GaAgV4C2 in P-6m2, hexagonal by r2SCAN => DOS within ~0.2 eV of E_F 0.527 states/eV per atom
Sc6As2S in C2/m, monoclinic by SevenNet-l3i5 (machine-learned potential) => E_form -1.07 eV per atom
Sr2MgAg4Ga3 in P-4m2, neutral Mg-on-Ga antisite (5-fold site), 30-atom cell by PBEsol => DOS within ~0.4 eV of E_F 0.501 states/eV per atom
MnNb3S6 in P6322, hexagonal, cadmium substituting for manganese, 1 in every 4 substituted by r²SCAN+rVV10 (remark: doubtful: it includes the strain energy of another functional's geometry) => ΔE_sub 1.21 eV